Computed values

1. amorphous indium gallium zinc oxide with an atomic ratio of In:Ga:Zn = 3:1:2, In atom (bonded to 6 O; to 5 O without the defect; 2.59 Å from the defect) at interstitial H (charge -1; as a hydroxyl; nearest metals In at 2.6 Å, In at 2.6 Å, Ga at 2.7 Å, Zn at 2.8 Å and In at 3.1 Å): r2SCAN (remark: such values missed their lab check, which had only other elements; a learned potential made the glass; it may ionize in a larger cell; metals trap two of the electrons, and in HSE06 such forms are almost never as stable as charge +1) quadrupole coupling C_Q of ¹¹⁵In 127 MHz, field-gradient asymmetry η 0.57
2. reaction Ni(iPr-amd)2* → Ni(iPr-amd)* + iPr-amd* on Si-terminated NiSi2(111), iPr-amd: N,N'-diisopropylacetamidinate: RPBE//rev-vdW-DF2 (remark: the path may rise further; only an estimate, as no saddle converged) activation barrier from the adsorbed reactant 1.27 eV, energy of the transition state relative to the gas-phase reactant 1.17 eV